DFT results

## low-density a-InGaZnO₄ model with ρ = 5.53 g·cm⁻³, In atom (neighbours O at 2.03, 2.14, 2.14 and 2.27 Å; H at 1.87 Å; nearest metal Zn at 3.19 Å; 1.87 Å from the defect) at an O vacancy holding one H (charge 0; as H on metal; the missing O was bonded to 2 In and 1 Zn; nearest metals Zn at 1.9 Å, In at 2.2 Å, In at 2.2 Å, In at 3.2 Å and Zn at 3.2 Å)
LAK on r2SCAN geometries results
remark: not checked against measurements; a learned potential made the glass; it may ionize in a larger cell; the isotropic part lacks core polarization; this form is never the stable one in HSE06
isotropic ¹¹⁵In HFCC: 152 MHz
principal value of A(¹¹⁵In) with the smallest magnitude: 141 MHz
¹¹⁵In HFCC (intermediate-magnitude principal component): 142 MHz
principal ¹¹⁵In hyperfine coupling constant of greatest magnitude: 173 MHz